Calculations on LiIn3 [Pm-3m] with PW91 yield a shear modulus (VRH average) of 8.83 GPa, a Young's modulus (Voigt–Reuss–Hill average) of 24.16 GPa, an elastic constant C<sub>11</sub> of 44.17 GPa, an elastic constant C<sub>12</sub> of 23.83 GPa, an elastic constant C<sub>44</sub> of 8.03 GPa and a Poisson's ratio from the Hill-averaged bulk and shear moduli of 0.368. With PET-OMat-S (machine-learned potential), we obtain for WTi<sub>3</sub>Si<sub>2</sub>Ge<sub>2</sub> [Pm, monoclinic] a shear modulus (VRH average) of 57.22 GPa, a Young's modulus (Voigt–Reuss–Hill average) of 151.7 GPa, a Poisson's ratio from the Hill-averaged bulk and shear moduli of 0.326, a longitudinal sound velocity v<sub>l</sub> (polycrystalline) of 5.593 km s⁻¹, a transverse sound velocity v<sub>t</sub> of the polycrystalline aggregate of 2.845 km s⁻¹ and an elastic Debye temperature θ<sub>D</sub> of 380.5 K. Calculations on FeMn<sub>2</sub>CSn [P4/mmm, tetragonal] with MACE-MPA-0 (machine-learned potential) yield a shear modulus (VRH average) of 75.92 GPa, a Young's modulus (Voigt–Reuss–Hill average) of 192.2 GPa, an elastic constant C<sub>11</sub> of 259.4 GPa, an elastic constant C<sub>12</sub> of 46.75 GPa, an elastic constant C<sub>13</sub> of 83.05 GPa and an elastic constant C<sub>33</sub> of 294.3 GPa. With PET-MAD-S 1.6+D3(BJ) (machine-learned potential), we obtain for ScAl<sub>2</sub>F<sub>9</sub> [P4/mmm, tetragonal] a shear modulus (VRH average) of 61.45 GPa, a Young's modulus (Voigt–Reuss–Hill average) of 156.7 GPa, an elastic constant C<sub>11</sub> of 296.7 GPa, an elastic constant C<sub>12</sub> of 27.97 GPa, an elastic constant C<sub>13</sub> of 23.96 GPa and an elastic constant C<sub>33</sub> of 298.6 GPa. Calculations on disilicon dinitride oxide (Si<sub>2</sub>N<sub>2</sub>O) [Cmc2<sub>1</sub>, orthorhombic] with MACE-MPA-0 (machine-learned potential) yield a shear modulus (VRH average) of 93.40 GPa, a Young's modulus (Voigt–Reuss–Hill average) of 225.3 GPa, a Poisson's ratio from the Hill-averaged bulk and shear moduli of 0.206, a longitudinal sound velocity v<sub>l</sub> (polycrystalline) of 9.620 km s⁻¹, a transverse sound velocity v<sub>t</sub> of the polycrystalline aggregate of 5.851 km s⁻¹ and an elastic Debye temperature θ<sub>D</sub> of 836.1 K. As measured, it has a shear modulus of 92 GPa (ceramic, hot-pressed), a Young's modulus of 220 GPa (ceramic, hot-pressed) and a Poisson's ratio of 0.2 (ceramic, hot pressed with 5 wt% MgO, 99% dense). With MACE-MPA-0 (machine-learned potential), we obtain for BaAl2ZrO6 [P4/mmm] a shear modulus (VRH average) of 109.7 GPa, a Young's modulus (Voigt–Reuss–Hill average) of 272.2 GPa, an elastic constant C<sub>11</sub> of 286.4 GPa, an elastic constant C<sub>12</sub> of 153.6 GPa, an elastic constant C<sub>13</sub> of 100.5 GPa and an elastic constant C<sub>33</sub> of 298.6 GPa. Calculations on antiperovskite Sc<sub>3</sub>AlN with MACE-MPA-0 (machine-learned potential) yield a shear modulus (VRH average) of 79.81 GPa, a Young's modulus (Voigt–Reuss–Hill average) of 191.0 GPa, an elastic constant C<sub>11</sub> of 190.2 GPa, an elastic constant C<sub>12</sub> of 62.19 GPa, an elastic constant C<sub>44</sub> of 92.51 GPa and a Poisson's ratio from the Hill-averaged bulk and shear moduli of 0.196. In the lab, it shows a Young's modulus of 249 GPa (cubic). Calculations on Ga6AsSb5 [Cm] with PET-OMAD-S (machine-learned potential) yield a shear modulus (VRH average) of 27.85 GPa, a Young's modulus (Voigt–Reuss–Hill average) of 70.46 GPa, a Poisson's ratio from the Hill-averaged bulk and shear moduli of 0.265, a Vickers hardness predicted by an empirical model of 4.205 GPa, a longitudinal sound velocity v<sub>l</sub> (polycrystalline) of 3.963 km s⁻¹ and a transverse sound velocity v<sub>t</sub> of the polycrystalline aggregate of 2.240 km s⁻¹.